[PBEsol with ACBN0's U's] tetragonal perovskite barium titanium oxide, geometry optimized with r2SCAN: calculated band gap = 2.8 eV; vs expt.: band gap = 3.3 eV (n-type)